r2SCAN meta-GGA gives P_In near the interface of pseudomorphic In0.5Ga0.5As on InP(001) (3.8 Å from interface 1 on the InP side, site with 4 P neighbors) (remark: one site in one model; one charge is only metastable; the same calculation in HSE06 missed its lab check) an E_t − E_v (+2/+1), In0.5Ga0.5As of 0.20 eV, an E_t − E_v (+1/0), In0.5Ga0.5As of 0.35 eV and an E_t − E_v (0/-1), In0.5Ga0.5As of 0.97 eV.

HISS predicts that a near-interface Ga vacancy, Al2O3 on As-terminated (001) In0.5Ga0.5As (5.4 Å into the In0.5Ga0.5As from interface 1, the upper As-terminated (001) face of In0.5Ga0.5As against Al2O3, site bonded to 4 As) (remark: one site in one model; one charge is only metastable; the defect moves or rebonds away from this site; the same calculation in HSE06 missed its lab check) has an E_t − E_v (+2/+1), In0.5Ga0.5As of -0.19 eV.

HSE06 hybrid DFT predicts that an As vacancy near the interface of In0.5Al0.5As strained in-plane to the In0.5Ga0.5As(001) lattice (6.6 angstroms inside the In0.5Ga0.5As from interface 1, at a site with 2 Ga and 2 In bonds) (remark: one site in one model; one charge is only metastable; this method missed its lab check) has an E_t − E_v (+3/+1), In0.5Ga0.5As of -0.29 eV, a (+3/+1) charge transition level below the CBM of In0.5Ga0.5As of 0.80 eV, an E_t − E_v (+3/+1), In0.5Al0.5As of -0.06 eV, a (+3/+1) charge transition level below the CBM of In0.5Al0.5As of 1.40 eV, an E_t − E_v (+2/+1), In0.5Ga0.5As of -0.58 eV and a (+2/+1) charge transition level below the CBM of In0.5Ga0.5As of 1.09 eV.